First-principles data

| formula | symmetry | case | experiment | theory | remark | result |
|---|---|---|---|---|---|---|
| Na₁₂C₅N₁₀ | C2/m, no. 12 | - | - | r2SCAN+rVV10 | - | modulus of elasticity in shear 13 GPa; modulus of elasticity in tension 35 GPa |
| Cs₃RbLi₃Te₃ (cesium rubidium lithium telluride) | P4/nmm, no. 129 | - | - | r2SCAN+rVV10 | - | bulk elastic modulus 10 GPa |
| La₇RbSb₄Te₄ | R-3m, no. 166 | - | - | r2SCAN+rVV10 | - | bulk elastic modulus 47 GPa |
| Ni₅Ir₂Al₅Si₃ (nickel iridium aluminum silicide) | R3m, no. 160 | treated as non-magnetic | - | r²SCAN | - | density ρ 7.91 g cm⁻³; atomisation energy per atom 5.27 eV/atom; electronic density of states at the Fermi level N(EF) 0.299 per eV per atom |
| NbCs₄SbS₃ | R3m, no. 160 | - | - | r2SCAN+rVV10 | - | atomic volume 40.1 A^3/atom |
| Ta₂CsO₅F | Pna2₁, no. 33 | - | - | r²SCAN | - | E_f -3.15 eV/atom |
| Al₂Hg₃Mg₂Li₂S₉(-111) | P1, no. 1 | - | - | r2SCAN+rVV10 | perhaps lowered by a distortion | surface energy σ 0.66 J/m² |
| ytterbium dichloride | P-3m1, no. 164 | - | YbCl2 (Pbca): density = 5.27 g/cm³ | HSE06+D3 | - | calculated direct band gap 3.24 eV; calculated band-gap energy (incl. SOC) 2.60 eV; density ρ 4.98 g cm⁻³; formation energy with respect to competing phases 56 meV/atom |
| Cu₂W₂O₇ (copper tungsten oxide) | P2₁/c, no. 14 | - | - | r²SCAN | - | E_f -1.74 eV/atom |
| Ir₃Rb₂Ge₂As | Cmcm, no. 63 | - | - | r²SCAN | - | E_f -0.38 eV/atom |
| Si₃O₃N₂ | Cc, no. 9 | - | - | r²SCAN | - | atomic volume 12.1 A^3/atom |
| CsCl-type TcTi | - | - | - | r²SCAN | - | E_f -0.53 eV/atom |